Relaxed structures from a DFT study of the reaction OH* + MeOH → OMe* + H2O (surface group's replacement) on hydroxylated rutile SnO2(110), with 4.7 terminal OH and 4.7 bridging OH per nm²

They can include metastable forms and reference structures, such as a clean host or a free molecule. Learned potentials proposed many of the starting structures, and made any amorphous part.

A slab (CH26O108Sn48), relaxed in r2SCAN+rVV10 with the first 90 atoms held:
183
Lattice="11.7086 0 0 4.0184 10.9974 0 0 0 30" pbc="T T F"
H 0.828 0.143 6.003
H 3.453 1.976 6.006
H 6.062 3.806 6
H 8.692 5.643 6.003
H 11.317 7.475 6.007
H 13.927 9.304 6.001
O 2.922 1.295 6.444
O 5.537 3.125 6.444
O 8.164 4.962 6.444
O 10.786 6.794 6.445
O 13.402 8.622 6.445
O 4.319 10.459 6.444
H 6.565 1.755 6.693
H 9.187 3.588 6.692
H 11.807 5.422 6.694
H 2.718 7.256 6.695
H 5.341 9.089 6.694
H 7.963 10.921 6.693
O 7.095 1.01 7.107
O 9.716 2.843 7.107
O 12.337 4.676 7.109
O 3.249 6.51 7.108
O 5.871 8.343 7.108
O 8.492 10.176 7.108
O 9.669 0.12 8.24
O 12.29 1.953 8.241
O 3.202 3.786 8.242
O 5.824 5.619 8.24
O 8.445 7.452 8.241
O 11.066 9.284 8.242
Sn 2.659 1.777 8.392
Sn 5.279 3.61 8.392
Sn 7.901 5.443 8.391
Sn 10.522 7.275 8.392
Sn 13.143 9.109 8.392
Sn 4.056 10.942 8.392
Sn 8.5 1.793 8.464
Sn 11.122 3.626 8.466
Sn 2.034 5.459 8.466
Sn 4.655 7.292 8.465
Sn 7.277 9.125 8.466
Sn 9.898 10.958 8.466
O 4.719 1.633 8.638
O 7.339 3.466 8.635
O 9.961 5.299 8.638
O 12.582 7.132 8.639
O 3.494 8.965 8.635
O 6.116 10.798 8.637
O 7.262 0.776 9.745
O 9.883 2.609 9.745
O 12.504 4.442 9.746
O 3.417 6.274 9.745
O 6.038 8.107 9.745
O 8.659 9.94 9.746
O 11.658 0.071 10.449
O 2.571 1.904 10.45
O 5.192 3.738 10.449
O 7.813 5.571 10.449
O 10.434 7.403 10.45
O 13.055 9.236 10.45
Sn 1.314 0.911 11.747
O 5.114 1.058 11.712
Sn 3.936 2.744 11.747
O 7.735 2.891 11.712
Sn 6.556 4.577 11.747
O 10.356 4.724 11.713
Sn 9.178 6.41 11.747
O 12.977 6.557 11.713
Sn 11.799 8.243 11.747
O 3.89 8.39 11.713
Sn 14.42 10.076 11.748
O 6.511 10.223 11.714
Sn 7.173 0.905 11.802
Sn 9.794 2.737 11.802
Sn 12.415 4.57 11.802
Sn 3.328 6.403 11.802
Sn 5.949 8.236 11.802
Sn 8.57 10.069 11.803
O 9.226 0.759 11.857
O 11.847 2.592 11.857
O 2.76 4.425 11.857
O 5.381 6.258 11.858
O 8.002 8.091 11.858
O 10.623 9.924 11.857
O 2.657 1.782 13.054
O 5.278 3.615 13.054
O 7.899 5.448 13.054
O 10.52 7.281 13.055
O 13.141 9.114 13.055
O 4.054 10.947 13.054
O 7.123 0.974 13.847
O 9.746 2.81 13.846
O 12.368 4.641 13.85
O 5.895 8.308 13.847
O 8.52 10.145 13.847
O 3.277 6.473 13.851
O 9.64 0.163 15.043
O 12.263 2 15.046
O 3.175 3.83 15.046
O 5.794 5.663 15.043
O 8.419 7.498 15.041
O 11.038 9.33 15.042
Sn 11.693 0.023 15.101
Sn 8.466 1.846 15.149
Sn 2.607 1.853 15.1
Sn 5.228 3.685 15.099
Sn 7.848 5.521 15.099
Sn 10.472 7.351 15.101
Sn 7.243 9.178 15.145
Sn 13.092 9.183 15.1
Sn 5.844 0.013 15.156
O 4.666 1.697 15.189
O 7.288 3.533 15.188
Sn 11.088 3.682 15.158
O 9.907 5.365 15.188
Sn 13.708 5.512 15.162
O 12.529 7.197 15.192
Sn 4.617 7.344 15.157
O 3.443 9.032 15.188
O 6.062 10.863 15.193
O 7.21 0.85 16.45
O 9.834 2.673 16.444
O 5.999 8.178 16.446
O 12.452 4.52 16.46
O 3.36 6.357 16.46
O 8.6 10.017 16.452
O 11.607 0.15 17.161
O 2.523 1.976 17.158
O 5.139 3.808 17.153
O 7.756 5.658 17.155
O 10.386 7.48 17.158
O 13 9.3 17.155
O 10.294 4.778 18.229
O 3.862 8.475 18.228
O 5.059 1.126 18.259
O 7.684 2.954 18.257
O 12.93 6.621 18.297
O 6.459 10.283 18.292
Sn 1.28 0.964 18.435
Sn 3.898 2.804 18.439
Sn 6.524 4.625 18.427
Sn 9.15 6.456 18.433
Sn 14.382 10.12 18.43
Sn 7.121 0.978 18.505
Sn 9.744 2.806 18.497
Sn 12.36 4.645 18.528
Sn 3.273 6.483 18.524
Sn 5.902 8.3 18.494
Sn 11.763 8.291 18.452
Sn 8.522 10.147 18.506
O 9.198 0.799 18.654
O 11.819 2.629 18.651
O 2.728 4.473 18.664
O 5.354 6.292 18.657
O 7.98 8.137 18.691
O 10.595 9.968 18.658
O 2.681 1.752 19.795
O 5.313 3.579 19.791
O 7.93 5.405 19.792
O 10.546 7.231 19.797
O 13.175 9.074 19.792
O 4.073 10.916 19.802
H 3.216 1.018 20.215
H 5.843 2.831 20.2
H 8.461 4.655 20.199
H 11.075 6.465 20.204
H 13.71 8.309 20.194
H 4.57 10.205 20.272
O 9.481 3.291 20.447
O 2.999 7.014 20.448
O 6.861 1.461 20.453
O 11.977 5.092 20.451
O 5.556 8.635 20.469
O 8.318 10.668 20.46
H 3.819 7.446 20.736
H 11.394 4.415 20.826
H 6.313 0.786 20.878
H 8.966 2.604 20.892
H 7.898 9.972 20.977
H 7.348 7.963 21.333
H 5.983 6.861 21.489
C 6.261 7.921 21.478
H 6.015 8.359 22.448

A slab (CH26O108Sn48), relaxed in r2SCAN+rVV10 with the first 90 atoms held:
183
Lattice="11.7086 0 0 4.0184 10.9974 0 0 0 30" pbc="T T F"
H 0.828 0.143 6.003
H 3.453 1.976 6.006
H 6.062 3.806 6
H 8.692 5.643 6.003
H 11.317 7.475 6.007
H 13.927 9.304 6.001
O 2.922 1.295 6.444
O 5.537 3.125 6.444
O 8.164 4.962 6.444
O 10.786 6.794 6.445
O 13.402 8.622 6.445
O 4.319 10.459 6.444
H 6.565 1.755 6.693
H 9.187 3.588 6.692
H 11.807 5.422 6.694
H 2.718 7.256 6.695
H 5.341 9.089 6.694
H 7.963 10.921 6.693
O 7.095 1.01 7.107
O 9.716 2.843 7.107
O 12.337 4.676 7.109
O 3.249 6.51 7.108
O 5.871 8.343 7.108
O 8.492 10.176 7.108
O 9.669 0.12 8.24
O 12.29 1.953 8.241
O 3.202 3.786 8.242
O 5.824 5.618 8.24
O 8.445 7.452 8.241
O 11.066 9.284 8.242
Sn 2.659 1.777 8.392
Sn 5.279 3.61 8.392
Sn 7.901 5.443 8.391
Sn 10.522 7.275 8.392
Sn 13.143 9.109 8.392
Sn 4.056 10.942 8.392
Sn 8.5 1.793 8.464
Sn 11.122 3.626 8.466
Sn 2.034 5.459 8.466
Sn 4.655 7.292 8.465
Sn 7.277 9.125 8.466
Sn 9.898 10.958 8.466
O 4.719 1.633 8.638
O 7.339 3.466 8.635
O 9.961 5.299 8.638
O 12.582 7.132 8.638
O 3.494 8.965 8.635
O 6.116 10.798 8.637
O 7.262 0.776 9.745
O 9.883 2.609 9.745
O 12.504 4.442 9.746
O 3.417 6.274 9.746
O 6.038 8.107 9.745
O 8.659 9.94 9.746
O 11.658 0.071 10.449
O 2.571 1.904 10.45
O 5.192 3.738 10.449
O 7.813 5.57 10.449
O 10.434 7.403 10.45
O 13.056 9.236 10.45
Sn 1.314 0.911 11.747
O 5.114 1.058 11.712
Sn 3.936 2.744 11.747
O 7.735 2.891 11.712
Sn 6.556 4.577 11.747
O 10.356 4.724 11.713
Sn 9.178 6.41 11.747
O 12.977 6.557 11.713
Sn 11.799 8.243 11.747
O 3.89 8.39 11.713
Sn 14.42 10.076 11.748
O 6.511 10.223 11.714
Sn 7.173 0.904 11.802
Sn 9.794 2.737 11.802
Sn 12.415 4.57 11.802
Sn 3.328 6.403 11.802
Sn 5.949 8.236 11.802
Sn 8.57 10.069 11.802
O 9.226 0.759 11.857
O 11.847 2.592 11.857
O 2.76 4.425 11.858
O 5.381 6.258 11.858
O 8.002 8.091 11.858
O 10.623 9.924 11.857
O 2.657 1.782 13.054
O 5.278 3.615 13.054
O 7.899 5.448 13.054
O 10.52 7.28 13.054
O 13.141 9.114 13.054
O 4.054 10.947 13.054
O 7.123 0.977 13.847
O 9.742 2.809 13.846
O 12.367 4.643 13.847
O 3.278 6.475 13.849
O 5.899 8.308 13.848
O 8.519 10.14 13.847
O 9.642 0.165 15.042
O 12.261 1.996 15.044
O 3.177 3.833 15.045
O 5.797 5.663 15.042
O 8.416 7.496 15.045
O 11.041 9.33 15.044
Sn 11.694 0.019 15.103
Sn 2.607 1.854 15.098
Sn 5.229 3.686 15.1
Sn 11.086 3.678 15.15
Sn 7.849 5.518 15.1
Sn 10.471 7.352 15.098
Sn 13.093 9.184 15.101
Sn 5.845 0.013 15.152
O 4.667 1.699 15.189
Sn 8.466 1.845 15.155
O 7.288 3.531 15.189
O 9.908 5.364 15.19
Sn 13.709 5.514 15.158
O 12.53 7.198 15.186
Sn 4.621 7.343 15.154
O 3.444 9.03 15.193
Sn 7.24 9.177 15.157
O 6.063 10.863 15.188
O 12.453 4.51 16.445
O 8.611 10.014 16.448
O 7.212 0.849 16.451
O 9.831 2.683 16.451
O 3.367 6.357 16.459
O 5.984 8.178 16.455
O 11.601 0.142 17.162
O 2.519 1.982 17.151
O 5.142 3.818 17.157
O 7.757 5.643 17.157
O 10.382 7.48 17.151
O 13.012 9.31 17.158
O 12.916 6.616 18.233
O 6.457 10.288 18.227
O 5.066 1.124 18.259
O 7.684 2.954 18.267
O 10.306 4.784 18.263
O 3.849 8.454 18.316
Sn 1.284 0.959 18.431
Sn 3.902 2.794 18.432
Sn 6.522 4.628 18.441
Sn 9.148 6.458 18.428
Sn 11.765 8.293 18.431
Sn 14.386 10.123 18.45
Sn 7.123 0.977 18.509
Sn 9.744 2.808 18.508
Sn 12.365 4.64 18.498
Sn 3.271 6.476 18.52
Sn 5.906 8.31 18.514
Sn 8.518 10.144 18.502
O 2.732 4.464 18.648
O 9.2 0.8 18.667
O 11.821 2.633 18.659
O 5.352 6.304 18.688
O 7.985 8.129 18.651
O 10.595 9.967 18.661
O 2.689 1.741 19.788
O 5.306 3.576 19.795
O 7.936 5.408 19.795
O 10.55 7.241 19.79
O 13.166 9.068 19.795
O 4.09 10.911 19.803
H 3.229 0.99 20.189
H 5.835 2.83 20.208
H 8.468 4.659 20.203
H 11.081 6.497 20.203
H 13.685 8.304 20.203
H 4.617 10.184 20.24
O 12.119 5.129 20.45
O 8.22 10.615 20.445
O 6.866 1.461 20.458
O 9.484 3.293 20.457
O 2.89 6.905 20.455
O 5.782 8.875 20.457
H 2.284 6.236 20.81
H 7.569 9.978 20.787
H 6.356 0.775 20.911
H 8.95 2.614 20.894
H 11.609 4.444 20.904
H 6.736 7.295 21.43
H 4.955 7.275 21.523
C 5.839 7.915 21.519
H 5.887 8.465 22.462

A slab (CH28O109Sn48), relaxed in r2SCAN+rVV10 with the first 90 atoms held:
186
Lattice="11.7086 0 0 4.0184 10.9974 0 0 0 30" pbc="T T F"
H 0.828 0.143 6.003
H 3.453 1.976 6.006
H 6.062 3.806 6
H 8.692 5.643 6.003
H 11.317 7.475 6.007
H 13.927 9.304 6.001
O 2.922 1.295 6.444
O 5.537 3.125 6.444
O 8.164 4.962 6.444
O 10.786 6.794 6.445
O 13.402 8.622 6.445
O 4.319 10.459 6.444
H 6.565 1.755 6.693
H 9.187 3.588 6.692
H 11.807 5.422 6.694
H 2.718 7.256 6.695
H 5.341 9.089 6.694
H 7.963 10.921 6.693
O 7.095 1.01 7.107
O 9.716 2.843 7.107
O 12.337 4.676 7.109
O 3.249 6.51 7.108
O 5.871 8.343 7.108
O 8.492 10.176 7.108
O 9.669 0.12 8.24
O 12.29 1.953 8.241
O 3.202 3.786 8.242
O 5.824 5.619 8.24
O 8.445 7.452 8.241
O 11.066 9.284 8.242
Sn 2.659 1.777 8.392
Sn 5.279 3.61 8.392
Sn 7.901 5.443 8.391
Sn 10.522 7.275 8.392
Sn 13.143 9.109 8.392
Sn 4.056 10.942 8.392
Sn 8.5 1.793 8.464
Sn 11.122 3.626 8.466
Sn 2.034 5.459 8.466
Sn 4.655 7.292 8.465
Sn 7.277 9.125 8.466
Sn 9.898 10.958 8.466
O 4.719 1.633 8.638
O 7.339 3.466 8.635
O 9.961 5.299 8.638
O 12.582 7.132 8.639
O 3.494 8.965 8.635
O 6.116 10.798 8.637
O 7.262 0.776 9.745
O 9.883 2.609 9.745
O 12.504 4.442 9.746
O 3.417 6.274 9.745
O 6.038 8.107 9.745
O 8.659 9.94 9.746
O 11.658 0.071 10.449
O 2.571 1.904 10.45
O 5.192 3.738 10.449
O 7.813 5.571 10.449
O 10.434 7.403 10.45
O 13.055 9.236 10.45
Sn 1.314 0.911 11.747
O 5.114 1.058 11.712
Sn 3.936 2.744 11.747
O 7.735 2.891 11.712
Sn 6.556 4.577 11.747
O 10.356 4.724 11.713
Sn 9.178 6.41 11.747
O 12.977 6.557 11.713
Sn 11.799 8.243 11.747
O 3.89 8.39 11.713
Sn 14.42 10.076 11.748
O 6.511 10.223 11.714
Sn 7.173 0.905 11.802
Sn 9.794 2.737 11.802
Sn 12.415 4.57 11.802
Sn 3.328 6.403 11.802
Sn 5.949 8.236 11.802
Sn 8.57 10.069 11.803
O 9.226 0.759 11.857
O 11.847 2.592 11.857
O 2.76 4.425 11.857
O 5.381 6.258 11.858
O 8.002 8.091 11.858
O 10.623 9.924 11.857
O 2.657 1.782 13.054
O 5.278 3.615 13.054
O 7.899 5.448 13.054
O 10.52 7.281 13.055
O 13.141 9.114 13.055
O 4.054 10.947 13.054
O 7.12 0.973 13.848
O 9.744 2.811 13.847
O 12.362 4.643 13.847
O 3.278 6.477 13.846
O 5.9 8.31 13.849
O 8.521 10.141 13.851
O 9.645 0.165 15.046
O 12.262 1.998 15.04
O 3.173 3.83 15.042
O 5.797 5.666 15.043
O 8.418 7.496 15.043
O 11.036 9.329 15.048
Sn 11.696 0.021 15.102
Sn 8.466 1.846 15.15
Sn 2.606 1.852 15.101
Sn 5.227 3.687 15.098
Sn 7.85 5.519 15.1
Sn 13.707 5.512 15.149
Sn 10.47 7.351 15.1
Sn 13.091 9.186 15.098
Sn 5.841 0.013 15.166
O 4.665 1.7 15.184
O 7.287 3.533 15.19
Sn 11.087 3.679 15.155
O 9.908 5.364 15.191
O 12.528 7.198 15.191
Sn 4.622 7.348 15.154
O 3.443 9.032 15.19
Sn 7.244 9.178 15.156
O 6.064 10.863 15.195
O 7.221 0.847 16.447
O 3.362 6.35 16.444
O 9.834 2.681 16.45
O 12.452 4.52 16.453
O 5.988 8.189 16.457
O 8.598 10.01 16.466
O 5.135 3.82 17.148
O 11.618 0.146 17.163
O 2.513 1.974 17.158
O 7.761 5.655 17.157
O 10.378 7.476 17.158
O 13.006 9.308 17.152
O 5.067 1.129 18.198
O 7.688 2.957 18.252
O 10.304 4.788 18.266
O 12.928 6.621 18.274
O 3.834 8.453 18.251
O 6.456 10.274 18.334
Sn 3.905 2.791 18.43
Sn 6.523 4.623 18.428
Sn 9.142 6.462 18.44
Sn 11.764 8.294 18.432
Sn 14.384 10.128 18.428
Sn 1.285 0.963 18.454
Sn 7.118 0.981 18.501
Sn 9.743 2.81 18.507
Sn 12.365 4.642 18.511
Sn 3.277 6.472 18.494
Sn 5.895 8.3 18.514
Sn 8.525 10.153 18.534
O 5.352 6.293 18.64
O 10.604 9.965 18.643
O 9.197 0.803 18.662
O 11.82 2.634 18.669
O 2.734 4.469 18.659
O 7.97 8.138 18.709
O 2.701 1.744 19.793
O 5.313 3.573 19.784
O 7.928 5.403 19.793
O 10.553 7.241 19.796
O 13.169 9.08 19.791
O 4.067 10.913 19.803
H 3.262 1.005 20.207
H 5.85 2.819 20.188
H 8.459 4.651 20.2
H 11.086 6.494 20.204
H 13.698 8.34 20.207
H 4.57 10.169 20.232
O 6.817 1.458 20.441
O 3.058 6.973 20.45
O 8.383 10.779 20.437
O 9.476 3.298 20.455
O 12.103 5.124 20.459
O 5.492 8.639 20.484
H 6.183 0.815 20.804
H 4.805 8.004 20.755
H 8.96 2.616 20.907
H 11.571 4.444 20.897
H 2.581 6.283 20.931
H 8.111 10.098 21.112
H 8.228 7.162 21.645
H 6.71 8.789 21.694
O 7.507 9.039 22.21
C 8.264 7.864 22.482
H 9.299 8.162 22.646
H 7.895 7.366 23.383

A slab (CH28O109Sn48), relaxed in r2SCAN+rVV10 with the first 90 atoms held:
186
Lattice="11.7086 0 0 4.0184 10.9974 0 0 0 30" pbc="T T F"
H 0.828 0.143 6.003
H 3.453 1.976 6.006
H 6.062 3.806 6
H 8.692 5.643 6.003
H 11.317 7.475 6.007
H 13.927 9.304 6.001
O 2.922 1.295 6.444
O 5.537 3.125 6.444
O 8.164 4.962 6.444
O 10.786 6.794 6.445
O 13.402 8.622 6.445
O 4.319 10.459 6.444
H 6.565 1.755 6.693
H 9.187 3.588 6.692
H 11.807 5.422 6.694
H 2.718 7.256 6.695
H 5.341 9.089 6.694
H 7.963 10.921 6.693
O 7.095 1.01 7.107
O 9.716 2.843 7.107
O 12.337 4.676 7.109
O 3.249 6.51 7.108
O 5.871 8.343 7.108
O 8.492 10.176 7.108
O 9.669 0.12 8.24
O 12.29 1.953 8.241
O 3.202 3.786 8.242
O 5.824 5.619 8.24
O 8.445 7.452 8.241
O 11.066 9.284 8.242
Sn 2.659 1.777 8.392
Sn 5.279 3.61 8.392
Sn 7.901 5.443 8.391
Sn 10.522 7.275 8.392
Sn 13.143 9.109 8.392
Sn 4.056 10.942 8.392
Sn 8.5 1.793 8.464
Sn 11.122 3.626 8.466
Sn 2.034 5.459 8.466
Sn 4.655 7.292 8.465
Sn 7.277 9.125 8.466
Sn 9.898 10.958 8.466
O 4.719 1.633 8.638
O 7.339 3.466 8.635
O 9.961 5.299 8.638
O 12.582 7.132 8.639
O 3.494 8.965 8.635
O 6.116 10.798 8.637
O 7.262 0.776 9.745
O 9.883 2.609 9.745
O 12.504 4.442 9.746
O 3.417 6.274 9.745
O 6.038 8.107 9.745
O 8.659 9.94 9.746
O 11.658 0.071 10.449
O 2.571 1.904 10.45
O 5.192 3.738 10.449
O 7.813 5.571 10.449
O 10.434 7.403 10.45
O 13.055 9.236 10.45
Sn 1.314 0.911 11.747
O 5.114 1.058 11.712
Sn 3.936 2.744 11.747
O 7.735 2.891 11.712
Sn 6.556 4.577 11.747
O 10.356 4.724 11.713
Sn 9.178 6.41 11.747
O 12.977 6.557 11.713
Sn 11.799 8.243 11.747
O 3.89 8.39 11.713
Sn 14.42 10.076 11.748
O 6.511 10.223 11.714
Sn 7.173 0.905 11.802
Sn 9.794 2.737 11.802
Sn 12.415 4.57 11.802
Sn 3.328 6.403 11.802
Sn 5.949 8.236 11.802
Sn 8.57 10.069 11.803
O 9.226 0.759 11.857
O 11.847 2.592 11.857
O 2.76 4.425 11.857
O 5.381 6.258 11.858
O 8.002 8.091 11.858
O 10.623 9.924 11.857
O 2.657 1.782 13.054
O 5.278 3.615 13.054
O 7.899 5.448 13.054
O 10.52 7.281 13.055
O 13.141 9.114 13.055
O 4.054 10.947 13.054
O 7.122 0.973 13.848
O 9.745 2.809 13.847
O 12.364 4.641 13.848
O 3.277 6.475 13.846
O 5.9 8.309 13.848
O 8.522 10.141 13.85
O 9.645 0.165 15.047
O 12.263 1.997 15.044
O 3.174 3.83 15.045
O 5.797 5.666 15.044
O 8.418 7.496 15.042
O 11.037 9.328 15.049
Sn 11.697 0.019 15.101
Sn 2.607 1.851 15.101
Sn 5.228 3.686 15.098
Sn 7.851 5.519 15.101
Sn 10.47 7.35 15.102
Sn 13.091 9.184 15.098
Sn 5.842 0.013 15.163
O 4.666 1.699 15.185
Sn 8.467 1.846 15.151
O 7.288 3.533 15.19
Sn 11.087 3.678 15.156
O 9.909 5.363 15.189
Sn 13.706 5.511 15.151
O 12.529 7.197 15.19
Sn 4.622 7.346 15.152
O 3.443 9.031 15.189
Sn 7.244 9.177 15.154
O 6.064 10.862 15.194
O 7.219 0.848 16.447
O 3.362 6.35 16.444
O 9.834 2.682 16.452
O 12.452 4.519 16.455
O 5.986 8.189 16.452
O 8.598 10.012 16.461
O 5.138 3.816 17.15
O 11.618 0.143 17.162
O 2.515 1.972 17.159
O 7.765 5.652 17.159
O 10.379 7.471 17.159
O 13.008 9.304 17.152
O 5.066 1.127 18.209
O 7.689 2.954 18.257
O 10.305 4.786 18.273
O 12.931 6.618 18.274
O 3.836 8.451 18.256
O 6.458 10.275 18.33
Sn 1.285 0.961 18.45
Sn 3.907 2.79 18.431
Sn 6.525 4.622 18.428
Sn 11.765 8.29 18.431
Sn 14.384 10.126 18.428
Sn 7.121 0.978 18.502
Sn 9.744 2.809 18.51
Sn 12.365 4.641 18.514
Sn 3.279 6.469 18.495
Sn 9.142 6.462 18.451
Sn 5.897 8.298 18.507
Sn 8.528 10.149 18.527
O 5.352 6.291 18.635
O 10.608 9.964 18.634
O 9.2 0.801 18.66
O 11.822 2.631 18.668
O 2.735 4.465 18.66
O 7.969 8.138 18.69
O 2.7 1.738 19.798
O 5.313 3.571 19.787
O 7.921 5.407 19.796
O 10.556 7.245 19.794
O 13.171 9.078 19.791
O 4.072 10.909 19.804
H 3.244 0.999 20.216
H 5.849 2.818 20.19
H 8.449 4.664 20.214
H 11.084 6.502 20.213
H 13.699 8.338 20.206
H 4.579 10.166 20.229
O 6.82 1.446 20.444
O 8.384 10.733 20.444
O 9.482 3.285 20.46
O 12.107 5.119 20.463
O 3.061 6.965 20.452
O 5.519 8.631 20.483
H 6.19 0.796 20.802
H 4.834 7.994 20.755
H 8.961 2.6 20.903
H 11.567 4.443 20.896
H 2.573 6.277 20.925
H 8.195 9.983 21.066
H 6.906 8.517 21.522
O 7.748 8.665 22.007
C 7.429 9.02 23.346
H 6.777 9.899 23.389
H 6.944 8.191 23.869
H 8.364 9.252 23.855

A slab (CH28O109Sn48), relaxed in r2SCAN+rVV10 with the first 90 atoms held:
186
Lattice="11.7086 0 0 4.0184 10.9974 0 0 0 30" pbc="T T F"
H 0.828 0.143 6.003
H 3.453 1.976 6.006
H 6.062 3.806 6
H 8.692 5.643 6.003
H 11.317 7.475 6.007
H 13.927 9.304 6.001
O 2.922 1.295 6.444
O 5.537 3.125 6.444
O 8.164 4.962 6.444
O 10.786 6.794 6.445
O 13.402 8.622 6.445
O 4.319 10.459 6.444
H 6.565 1.755 6.693
H 9.187 3.588 6.692
H 11.807 5.422 6.694
H 2.718 7.256 6.695
H 5.341 9.089 6.694
H 7.963 10.921 6.693
O 7.095 1.01 7.107
O 9.716 2.843 7.107
O 12.337 4.676 7.109
O 3.249 6.51 7.108
O 5.871 8.343 7.108
O 8.492 10.176 7.108
O 9.669 0.12 8.24
O 12.29 1.953 8.241
O 3.202 3.786 8.242
O 5.824 5.618 8.24
O 8.445 7.452 8.241
O 11.066 9.284 8.242
Sn 2.659 1.777 8.392
Sn 5.279 3.61 8.392
Sn 7.901 5.443 8.391
Sn 10.522 7.275 8.392
Sn 13.143 9.109 8.392
Sn 4.056 10.942 8.392
Sn 8.5 1.793 8.464
Sn 11.122 3.626 8.466
Sn 2.034 5.459 8.466
Sn 4.655 7.292 8.465
Sn 7.277 9.125 8.466
Sn 9.898 10.958 8.466
O 4.719 1.633 8.638
O 7.339 3.466 8.635
O 9.961 5.299 8.638
O 12.582 7.132 8.638
O 3.494 8.965 8.635
O 6.116 10.798 8.637
O 7.262 0.776 9.745
O 9.883 2.609 9.745
O 12.504 4.442 9.746
O 3.417 6.274 9.746
O 6.038 8.107 9.745
O 8.659 9.94 9.746
O 11.658 0.071 10.449
O 2.571 1.904 10.45
O 5.192 3.738 10.449
O 7.813 5.57 10.449
O 10.434 7.403 10.45
O 13.056 9.236 10.45
Sn 1.314 0.911 11.747
O 5.114 1.058 11.712
Sn 3.936 2.744 11.747
O 7.735 2.891 11.712
Sn 6.556 4.577 11.747
O 10.356 4.724 11.713
Sn 9.178 6.41 11.747
O 12.977 6.557 11.713
Sn 11.799 8.243 11.747
O 3.89 8.39 11.713
Sn 14.42 10.076 11.748
O 6.511 10.223 11.714
Sn 7.173 0.904 11.802
Sn 9.794 2.737 11.802
Sn 12.415 4.57 11.802
Sn 3.328 6.403 11.802
Sn 5.949 8.236 11.802
Sn 8.57 10.069 11.802
O 9.226 0.759 11.857
O 11.847 2.592 11.857
O 2.76 4.425 11.858
O 5.381 6.258 11.858
O 8.002 8.091 11.858
O 10.623 9.924 11.857
O 2.657 1.782 13.054
O 5.278 3.615 13.054
O 7.899 5.448 13.054
O 10.52 7.28 13.054
O 13.141 9.114 13.054
O 4.054 10.947 13.054
O 7.121 0.973 13.848
O 9.744 2.81 13.847
O 12.363 4.642 13.847
O 3.278 6.476 13.846
O 5.9 8.309 13.849
O 8.522 10.14 13.851
O 9.645 0.165 15.045
O 12.263 1.998 15.041
O 3.173 3.83 15.042
O 5.797 5.666 15.042
O 8.418 7.496 15.042
O 11.037 9.329 15.047
Sn 11.697 0.02 15.102
Sn 8.466 1.846 15.15
Sn 2.607 1.852 15.101
Sn 5.228 3.686 15.098
Sn 7.85 5.519 15.099
Sn 13.707 5.511 15.149
Sn 10.47 7.351 15.1
Sn 13.091 9.185 15.098
Sn 5.841 0.012 15.166
O 4.665 1.699 15.184
O 7.288 3.533 15.19
Sn 11.087 3.679 15.155
O 9.909 5.364 15.19
O 12.529 7.197 15.19
Sn 4.622 7.347 15.154
O 3.443 9.031 15.189
Sn 7.244 9.177 15.156
O 6.064 10.862 15.194
O 7.221 0.846 16.446
O 9.835 2.681 16.45
O 3.363 6.349 16.444
O 12.453 4.519 16.453
O 5.988 8.188 16.457
O 8.598 10.009 16.465
O 5.136 3.819 17.149
O 11.618 0.146 17.163
O 2.513 1.973 17.158
O 7.761 5.655 17.156
O 10.379 7.475 17.157
O 13.006 9.307 17.152
O 5.067 1.128 18.198
O 3.834 8.452 18.25
O 7.689 2.957 18.251
O 10.305 4.786 18.266
O 12.928 6.62 18.273
O 6.458 10.274 18.334
Sn 3.906 2.79 18.431
Sn 6.523 4.623 18.428
Sn 9.143 6.461 18.439
Sn 11.765 8.293 18.432
Sn 14.384 10.127 18.427
Sn 1.286 0.962 18.454
Sn 7.119 0.981 18.501
Sn 9.744 2.809 18.506
Sn 12.365 4.641 18.512
Sn 3.277 6.471 18.494
Sn 5.895 8.299 18.514
Sn 8.527 10.152 18.534
O 5.352 6.293 18.64
O 10.606 9.964 18.64
O 9.198 0.803 18.66
O 11.821 2.633 18.669
O 2.734 4.468 18.659
O 7.971 8.136 18.707
O 2.702 1.741 19.794
O 5.314 3.573 19.784
O 7.929 5.402 19.793
O 10.553 7.241 19.795
O 13.171 9.079 19.79
O 4.067 10.913 19.802
H 3.26 1.004 20.21
H 5.851 2.818 20.188
H 8.459 4.65 20.2
H 11.086 6.493 20.204
H 13.7 8.339 20.205
H 4.57 10.169 20.232
O 6.818 1.456 20.44
O 3.058 6.974 20.45
O 8.388 10.774 20.438
O 9.477 3.297 20.455
O 12.1 5.127 20.459
O 5.493 8.641 20.483
H 6.181 0.815 20.801
H 4.805 8.006 20.755
H 8.962 2.613 20.906
H 11.57 4.447 20.898
H 2.576 6.287 20.931
H 8.13 10.088 21.112
H 8.362 7.2 21.65
H 6.722 8.785 21.682
O 7.517 9.028 22.205
C 8.232 7.841 22.527
H 9.214 8.134 22.895
H 7.717 7.275 23.309
